r²SCAN run on PuTe₂ (P4/nmm, #129), neutral Pu vacancy (V_Pu), 24 atoms/cell (remark: doubtful: the cell isn't fully relaxed) finished: near-Fermi-level density of states (DOS, window half-width ≈ 0.4 eV) = 0.796 states/eV per atom, spin polarization near the Fermi level = 73.80 %, cell spin magnetic moment = 34.35 μB, maximum site-projected spin moment = 4.989 μB
r²SCAN run on Ni₂Pt₃Y (P6/mmm, #191), neutral Ni vacancy (V_Ni), 36 atoms/cell finished: near-Fermi-level density of states (DOS, window half-width ≈ 0.4 eV) = 0.825 states/eV per atom
r²SCAN run on Cu₅Ag₄ (C2/m, #12) finished: near-Fermi-level density of states (DOS, window half-width ≈ 0.4 eV) = 0.276 states/eV per atom
r2SCAN+D3(BJ) run on GaPd₅Mg (P4/mmm, #123) finished: near-Fermi-level density of states (DOS, window half-width ≈ 0.4 eV) = 0.608 states/eV per atom
PBEsol run on SnIn₃Au₃ (R-3, #148), Ge atom occupying a Sn lattice site (Ge_Sn), 1 of 4 replaced finished: near-Fermi-level density of states (DOS, window half-width ≈ 0.4 eV) = 0.382 states/eV per atom
HSE06 run on Pd₉Zr₂Mg (P4/mmm, #123) finished: near-Fermi-level density of states (DOS, window half-width ≈ 0.4 eV) = 0.273 states/eV per atom
GFN1-xTB (tight binding) run on WSi7C8 (Pm), N substituting for C (site 2 of 8), 1 in 16 finished: near-Fermi-level density of states (DOS, window half-width ≈ 0.4 eV) = 0.116 states/eV per atom
HSE06 run on Cu3Ag3Al2 (Pmm2) finished: near-Fermi-level density of states (DOS, window half-width ≈ 0.4 eV) = 0.244 states/eV per atom